## CH3OH* → CH3O* + H* on Mo(321) precovered with 3.6 N(CH3)2/nm², 1.11 nm² cell
rev-vdW-DF2 results
remark: not checked against measurements
ΔE_rxn (species adsorbed separately): -1.82 eV